electron ionization of gaseous GeF4(PH3) with neutral loss of GeF4 to leave PH3⁺ and 2 free electrons by ωB97M-V//ωB97X-D3(BJ) (remark: not checked against measurements) => thermochemical threshold energy at 0 K 9.92 eV
electron ionization of gaseous Os(OH)2 with neutral loss of Os(OH) to leave OH⁺ and 2 free electrons by PBE0-D3(BJ)//ωB97X-D3(BJ) (remark: not checked against measurements; a ground state's spin is unsure) => thermochemical threshold energy at 0 K 17.23 eV
gas-phase ion-pair formation e⁻ + MoCp2Cl2 → MoCpCl2⁺ + Cp⁻ + e⁻ by PBE0-D3(BJ)//ωB97X-D3(BJ) (remark: not checked against measurements) => thermochemical threshold energy at 0 K 7.94 eV
electron-impact ion-pair formation from gas-phase PtOF2 giving PtF2⁺ and O⁻ by B2GP-PLYP-D3(BJ)//ωB97X-D3(BJ) (remark: not checked against measurements) => thermochemical threshold energy at 0 K 12.50 eV